DFT results

compound	symmetry	functional	result
Mg6Pt5Ag	P2/m	r2SCAN	DOS(E<sub>F</sub>) (with SOC) 0.22 per eV per atom
Ba<sub>2</sub>InRh<sub>4</sub>Sn<sub>3</sub>	P-4m2	r2SCAN	DOS(E<sub>F</sub>) (with SOC) 0.55 per eV per atom
IrMg	Cmmm	r2SCAN	DOS(E<sub>F</sub>) (with SOC) 0.30 per eV per atom; SOC-corrected cohesive energy 4.34 eV/atom
Co<sub>3</sub>FeSb<sub>12</sub>	R-3	r2SCAN	DOS(E<sub>F</sub>) (with SOC) 0.006 per eV per atom
ScMn2Sn2	I4/mmm	r2SCAN	DOS(E<sub>F</sub>) (with SOC) 0.47 per eV per atom
VW5Mo4	P4/mmm	r2SCAN	DOS(E<sub>F</sub>) (with SOC) 0.44 per eV per atom
Ag<sub>3</sub>RhSn<sub>4</sub>Sr<sub>2</sub>	P-4m2	r2SCAN	DOS(E<sub>F</sub>) (with SOC) 0.48 per eV per atom
CuRhSb<sub>6</sub>	C2/m	r2SCAN+rVV10	DOS(E<sub>F</sub>) (with SOC) 0.40 per eV per atom
AuCuY	P-6m2	r2SCAN	DOS(E<sub>F</sub>) (with SOC) 0.54 per eV per atom
CrRh2Ir5	I4/mmm	r2SCAN	DOS(E<sub>F</sub>) (with SOC) 0.90 per eV per atom; SOC-corrected cohesive energy 5.88 eV/atom
AuRhSc	P6<sub>3</sub>/mmc	r2SCAN	DOS(E<sub>F</sub>) (with SOC) 0.51 per eV per atom
FeIrLaSi<sub>2</sub>	I-4m2	r2SCAN	DOS(E<sub>F</sub>) (with SOC) 0.60 per eV per atom; SOC-corrected cohesive energy 5.62 eV/atom
Au<sub>4</sub>BiIn<sub>2</sub>Sb	I4/mmm	r2SCAN	DOS(E<sub>F</sub>) (with SOC) 0.41 per eV per atom
Ag3Au6Zn	P21/m	r2SCAN	DOS(E<sub>F</sub>) (with SOC) 0.29 per eV per atom
Ir<sub>2</sub>LaSi	Cmcm	r2SCAN	DOS(E<sub>F</sub>) (with SOC) 0.48 per eV per atom; SOC-corrected cohesive energy 6.37 eV/atom
Ir<sub>2</sub>Mg<sub>4</sub>Sr	P4<sub>2</sub>/mnm	r2SCAN	DOS(E<sub>F</sub>) (with SOC) 0.41 per eV per atom
BiO<sub>4</sub>Te	C2/c	r2SCAN	DOS(E<sub>F</sub>) (with SOC) 0.15 per eV per atom
Am<sub>2</sub>CrGa<sub>6</sub>	Fm-3m	r2SCAN	DOS(E<sub>F</sub>) (with SOC) 0.51 per eV per atom
Ir<sub>2</sub>Ru<sub>3</sub>W<sub>3</sub>	Pmmm	r2SCAN	DOS(E<sub>F</sub>) (with SOC) 0.65 per eV per atom; SOC-corrected cohesive energy 6.87 eV/atom
Ti4PdPt	P4/mmm	r2SCAN	DOS(E<sub>F</sub>) (with SOC) 0.54 per eV per atom
AgAu<sub>4</sub>Sn	C2/m	r2SCAN	DOS(E<sub>F</sub>) (with SOC) 0.31 per eV per atom
Ba<sub>2</sub>Ga<sub>7</sub>Sn	P-4m2	r2SCAN	DOS(E<sub>F</sub>) (with SOC) 0.26 per eV per atom
CaPd<sub>4</sub>Sn<sub>2</sub>Sr	P-6m2	r2SCAN	DOS(E<sub>F</sub>) (with SOC) 0.50 per eV per atom
As<sub>2</sub>GeLa<sub>6</sub>Te<sub>3</sub>	C2/m	r2SCAN+rVV10	DOS(E<sub>F</sub>) (with SOC) 0.38 per eV per atom
Ru<sub>2</sub>SiW	P4/mmm	r2SCAN	DOS(E<sub>F</sub>) (with SOC) 0.51 per eV per atom; SOC-corrected cohesive energy 6.47 eV/atom
AuRh<sub>2</sub>Y<sub>4</sub>	R-3m	r2SCAN	DOS(E<sub>F</sub>) (with SOC) 0.54 per eV per atom
CaPt3Al2	P6/mmm	r2SCAN	DOS(E<sub>F</sub>) (with SOC) 0.20 per eV per atom; SOC-corrected cohesive energy 5.21 eV/atom
NbTa	Cmmm	r2SCAN	DOS(E<sub>F</sub>) (with SOC) 1.37 per eV per atom; SOC-corrected cohesive energy 6.93 eV/atom
Pd<sub>8</sub>PtSr<sub>3</sub>	R-3m	r2SCAN	DOS(E<sub>F</sub>) (with SOC) 0.72 per eV per atom
TaCo2Ni	I-4m2	r2SCAN	DOS(E<sub>F</sub>) (with SOC) 0.51 per eV per atom; SOC-corrected cohesive energy 5.49 eV/atom
AlC<sub>2</sub>Hf<sub>4</sub>N	P6<sub>3</sub>/mmc	r2SCAN	DOS(E<sub>F</sub>) (with SOC) 0.36 per eV per atom; SOC-corrected cohesive energy 7.13 eV/atom
Ir<sub>2</sub>Pt<sub>5</sub>Rh<sub>5</sub>	C2/m	r2SCAN	DOS(E<sub>F</sub>) (with SOC) 1.41 per eV per atom; SOC-corrected cohesive energy 5.40 eV/atom